compound, symmetry, system, theory, net spin on the atom (in its Voronoi cell) [electrons]
monoclinic HfO2, P21/c, "Ba on Hf's site next to a vacancy of O, charge -1, spin 1/2, on the O site with 3 Hf at a mean 2.08 Å, about C1 symmetry, nucleus: Hf with 6 O at 2.07 to 2.19 Å, with the most spin", DD-PBE0 on HSE06 geometries, 0.290